{"formula": "YPdGa2", "sg": "Cmcm", "case": "r2SCAN structure, axes a < c < b", "xc": "LAK + Boltzmann transport with a constant relaxation time", "remark": "the same calculation in r2SCAN missed its lab check on Hall coefficients for a constant mean free path", "weak-field ordinary Hall coefficient at 295 K with the magnetic field along the a axis [×10⁻¹⁰ m³/C]": 2.88, "normal Hall coefficient at 295 K (low field along b, negative for n-type conduction) [×10⁻¹⁰ m³/C]": 6.39, "low-field ordinary Hall coefficient RH at 295 K for B ∥ c [×10⁻¹⁰ m³/C]": 4.59, "295 K ordinary Hall coeff. (low field, avg. over directions, − for electrons, + for holes) [×10⁻¹⁰ m³/C]": 4.62}
{"formula": "Pd₄Sc₅Si₆", "sg": "Immm", "case": "r2SCAN-relaxed structure, a < b < c", "xc": "r2SCAN + Boltzmann transport with a constant mean free path", "remark": "this method missed its lab check; the bands' parts of the mean Hall coefficient nearly cancel, so unequal scattering could change even its sign; so anisotropic that a polycrystal's value can lie far from the mean", "weak-field ordinary Hall coefficient at 295 K with the magnetic field along the a axis [×10⁻¹⁰ m³/C]": -8.44, "normal Hall coefficient at 295 K (low field along b, negative for n-type conduction) [×10⁻¹⁰ m³/C]": 5.22, "low-field ordinary Hall coefficient RH at 295 K for B ∥ c [×10⁻¹⁰ m³/C]": 12.5, "295 K ordinary Hall coeff. (low field, avg. over directions, − for electrons, + for holes) [×10⁻¹⁰ m³/C]": 3.08}
{"formula": "In₂AuCa", "sg": "Cmcm", "case": "after r2SCAN structural relaxation, unit cell with a < c < b", "xc": "PBEsol + Boltzmann transport with a constant mean free path", "remark": "the same calculation in r2SCAN missed its lab check", "weak-field ordinary Hall coefficient at 295 K with the magnetic field along the a axis [×10⁻¹⁰ m³/C]": -1.30, "normal Hall coefficient at 295 K (low field along b, negative for n-type conduction) [×10⁻¹⁰ m³/C]": 2.69, "low-field ordinary Hall coefficient RH at 295 K for B ∥ c [×10⁻¹⁰ m³/C]": 2.59, "295 K ordinary Hall coeff. (low field, avg. over directions, − for electrons, + for holes) [×10⁻¹⁰ m³/C]": 1.33}
{"formula": "Cu₅As₂", "sg": "Ibam", "case": "r2SCAN-optimized geometry with lattice parameters c < a < b", "xc": "PBEsol + Boltzmann transport with a constant relaxation time", "remark": "the same calculation in r2SCAN missed its lab check on Hall coefficients for a constant mean free path", "weak-field ordinary Hall coefficient at 295 K with the magnetic field along the a axis [×10⁻¹⁰ m³/C]": 1.25, "normal Hall coefficient at 295 K (low field along b, negative for n-type conduction) [×10⁻¹⁰ m³/C]": 0.883, "low-field ordinary Hall coefficient RH at 295 K for B ∥ c [×10⁻¹⁰ m³/C]": 1.35, "295 K ordinary Hall coeff. (low field, avg. over directions, − for electrons, + for holes) [×10⁻¹⁰ m³/C]": 1.16}
{"formula": "TaH₂", "sg": "Fm3̄m", "xc": "PBEsol + Boltzmann transport with electron-phonon scattering", "remark": "the same calculation in r2SCAN missed its lab check on Hall coefficients for a constant mean free path", "ordinary RH (295 K, B → 0) [×10⁻¹⁰ m³/C]": -2.15, "phonon-limited μH(295 K) [cm² V⁻¹ s⁻¹]": 12}
{"formula": "gamma2′-CdAu", "case": "r2SCAN-optimized geometry with lattice parameters b < a < c", "xc": "HSE06 + Boltzmann transport with a constant relaxation time", "remark": "the same calculation in r2SCAN missed its lab check on Hall coefficients for a constant mean free path; the mean Hall coefficient's sign depends on the scattering that is assumed", "weak-field ordinary Hall coefficient at 295 K with the magnetic field along the a axis [×10⁻¹⁰ m³/C]": 0.064, "normal Hall coefficient at 295 K (low field along b, negative for n-type conduction) [×10⁻¹⁰ m³/C]": -0.122, "low-field ordinary Hall coefficient RH at 295 K for B ∥ c [×10⁻¹⁰ m³/C]": 0.029, "295 K ordinary Hall coeff. (low field, avg. over directions, − for electrons, + for holes) [×10⁻¹⁰ m³/C]": -0.010}
{"formula": "NiLaC₂", "sg": "Amm2", "case": "lattice constants ordered as a < b < c", "xc": "PBEsol + Boltzmann transport with electron-phonon scattering", "remark": "the same calculation in r2SCAN missed its lab check on Hall coefficients for a constant mean free path; so anisotropic that a polycrystal's value can lie far from the mean", "weak-field ordinary Hall coefficient at 295 K with the magnetic field along the a axis [×10⁻¹⁰ m³/C]": 9.18, "normal Hall coefficient at 295 K (low field along b, negative for n-type conduction) [×10⁻¹⁰ m³/C]": -0.315, "low-field ordinary Hall coefficient RH at 295 K for B ∥ c [×10⁻¹⁰ m³/C]": 0.126, "295 K ordinary Hall coeff. (low field, avg. over directions, − for electrons, + for holes) [×10⁻¹⁰ m³/C]": 3.00, "Hall mobility μH limited by electron-phonon scattering (T = 295 K, from orientationally averaged quantities) [cm² V⁻¹ s⁻¹]": 3.8}
{"formula": "Ag₂BaAs₂", "sg": "I4/mmm", "case": "r2SCAN lattice parameters and atomic positions", "xc": "LAK + Boltzmann transport with a constant mean free path", "remark": "the same calculation in r2SCAN missed its lab check; the mean Hall coefficient's sign depends on the scattering that is assumed", "weak-field ordinary Hall coefficient at 295 K with the magnetic field along the a axis [×10⁻¹⁰ m³/C]": -8.46, "low-field ordinary Hall coefficient RH at 295 K for B ∥ c [×10⁻¹⁰ m³/C]": -6.63, "295 K ordinary Hall coeff. (low field, avg. over directions, − for electrons, + for holes) [×10⁻¹⁰ m³/C]": -7.85}
{"formula": "RbTe6", "sg": "C2/c", "case": "r2SCAN structure, axes b < a < c", "xc": "LAK + Boltzmann transport with a constant relaxation time", "remark": "the same calculation in r2SCAN missed its lab check on Hall coefficients for a constant mean free path; without dispersion, so weakly bound layers or chains may lie too far apart; so anisotropic that a polycrystal's value can lie far from the mean; numerically unsure, as it hardly conducts in one direction", "295 K ordinary Hall coeff. (low field, avg. over directions, − for electrons, + for holes) [×10⁻¹⁰ m³/C]": 30.4}
{"formula": "Heusler InAu₂Sc", "case": "r2SCAN lattice parameters and atomic positions", "xc": "r2SCAN + Boltzmann transport with a constant mean free path", "remark": "this method missed its lab check; the mean Hall coefficient's sign depends on the scattering that is assumed; the bands' parts of the mean Hall coefficient nearly cancel, so unequal scattering could change even its sign", "ordinary RH (295 K, B → 0) [×10⁻¹⁰ m³/C]": 1.08}
{"formula": "LaIrSi", "sg": "P213", "case": "r2SCAN structure", "xc": "r2SCAN+SOC + Boltzmann transport with a constant mean free path", "remark": "the same calculation in r2SCAN missed its lab check", "ordinary RH (295 K, B → 0) [×10⁻¹⁰ m³/C]": 8.36}
{"formula": "Zr₂Si", "sg": "I4/mcm", "case": "r2SCAN lattice parameters and atomic positions", "xc": "r2SCAN + Boltzmann transport with a constant relaxation time", "remark": "this method missed its lab check on Hall coefficients for a constant mean free path; a component's sign depends on the scattering that is assumed; so anisotropic that a polycrystal's value can lie far from the mean", "weak-field ordinary Hall coefficient at 295 K with the magnetic field along the a axis [×10⁻¹⁰ m³/C]": 0.909, "low-field ordinary Hall coefficient RH at 295 K for B ∥ c [×10⁻¹⁰ m³/C]": 16.7, "295 K ordinary Hall coeff. (low field, avg. over directions, − for electrons, + for holes) [×10⁻¹⁰ m³/C]": 6.17}
{"formula": "Ti2GaN", "sg": "P63/mmc", "case": "r2SCAN structure", "xc": "r2SCAN + Boltzmann transport with a constant relaxation time", "remark": "this method missed its lab check on Hall coefficients for a constant mean free path", "weak-field ordinary Hall coefficient at 295 K with the magnetic field along the a axis [×10⁻¹⁰ m³/C]": -5.50, "low-field ordinary Hall coefficient RH at 295 K for B ∥ c [×10⁻¹⁰ m³/C]": -4.03, "295 K ordinary Hall coeff. (low field, avg. over directions, − for electrons, + for holes) [×10⁻¹⁰ m³/C]": -5.01}
{"formula": "L12 Ir₃Nb", "case": "r2SCAN lattice parameters and atomic positions", "xc": "HSE06 + Boltzmann transport with a constant mean free path", "remark": "the same calculation in r2SCAN missed its lab check", "ordinary RH (295 K, B → 0) [×10⁻¹⁰ m³/C]": 0.550}
{"formula": "Ni₂HfSi₂", "sg": "I4/mmm", "case": "r2SCAN lattice parameters and atomic positions", "xc": "LAK + Boltzmann transport with a constant mean free path", "remark": "the same calculation in r2SCAN missed its lab check", "weak-field ordinary Hall coefficient at 295 K with the magnetic field along the a axis [×10⁻¹⁰ m³/C]": 1.03, "low-field ordinary Hall coefficient RH at 295 K for B ∥ c [×10⁻¹⁰ m³/C]": 0.185, "295 K ordinary Hall coeff. (low field, avg. over directions, − for electrons, + for holes) [×10⁻¹⁰ m³/C]": 0.749}
{"formula": "YPdZn", "sg": "Pnma", "case": "r2SCAN structure, axes b < a < c", "xc": "r2SCAN + Boltzmann transport with a constant relaxation time", "remark": "this method missed its lab check on Hall coefficients for a constant mean free path; so anisotropic that a polycrystal's value can lie far from the mean", "weak-field ordinary Hall coefficient at 295 K with the magnetic field along the a axis [×10⁻¹⁰ m³/C]": 2.19, "normal Hall coefficient at 295 K (low field along b, negative for n-type conduction) [×10⁻¹⁰ m³/C]": 4.61, "low-field ordinary Hall coefficient RH at 295 K for B ∥ c [×10⁻¹⁰ m³/C]": 1.80, "295 K ordinary Hall coeff. (low field, avg. over directions, − for electrons, + for holes) [×10⁻¹⁰ m³/C]": 2.87}